Computed values

compound; system; method; remark; log10 of the uptake rate on Cu(111) over that on SiOCH (150 °C); log10 of the uptake rate on Cu(111) over that on SiOCH (250 °C); log10 of the uptake rate on Cu(111) over that on SiOCH (350 °C)
pristine Cu(111) against a methylated amorphous SiO2 model of SiOCH bearing 2.8 Si-CH3 and 1.4 OH groups per nm²; "initial uptake of bis(cyclopentadienyl)ruthenium after the inhibitor (dimethylamino)trimethylsilane (100 Pa; a full layer wherever it stays), precursor pressure of 10 Pa"; transition-state theory on optB88-vdW//r2SCAN+rVV10 (no better than guessing on published processes); "r2SCAN+rVV10 missed its lab check on sticking probabilities; first steps on ideal surfaces, not a film's selectivity; one patch of a glass that a learned potential made; the slab may have a lower form; this approach missed its lab check on selectivity; uptake on Cu(111) may be too high"; 17.7; 13.5; 10.8